Calculated properties

With r2SCAN on HSE06 geometries, we obtain for Si on the Al site neighboring Zr on the Al site in wurtzite AlN in P6$_3$mc (charge +1, spin 1/2, about C1 symmetry, nucleus: N with 1 Si at 1.73 Å, 2 Al at 1.91 to 1.92 Å and 1 Zr at 2.16 Å, 2.16 Å from the atom with the most spin) (remark: in a test radical the isotropic part was over 25% off the all-electron value) an isotropic ¹⁴N hyperfine coupling a of 5.56 MHz and an axial ¹⁴N hyperfine coupling b (A∥ = a + 2b) of 1.31 MHz.
With PBEsol on HSE06 geometries, we obtain for Mn on the Ga site neighboring Si on the Ga site in wurtzite GaN in P6$_3$mc (charge 0, spin 5/2, about Cs symmetry, nucleus: N with 3 Ga at 1.90 to 1.91 Å and 1 Mn at 2.07 Å, 2.07 Å from the atom with the most spin, mean of 2 alike) an isotropic ¹⁴N hyperfine coupling a of 1.24 MHz, an axial ¹⁴N hyperfine coupling b (A∥ = a + 2b) of 0.42 MHz, a quadrupole coupling eQVzz/h of ¹⁴N of -1.34 MHz and a net spin on the atom (in its Voronoi cell) of 0.095 electrons.